Computed values

1. ordered Si₀.₅Ge₀.₅O₂ [#4], (100) slab, 13.0 Å film: r2SCAN meta-GGA mean nearest-neighbor separation 1.625 Å, slab thickness d between the centres of the outermost atoms 10.86 Å, minimum nearest-neighbour distance 1.561 Å
2. ordered W₀.₅Mo₀.₅ [#65], (010) slab, 4.5 Å film: DFT (PBE) mean nearest-neighbor separation 2.583 Å, slab thickness d between the centres of the outermost atoms 2.140 Å, minimum nearest-neighbour distance 2.517 Å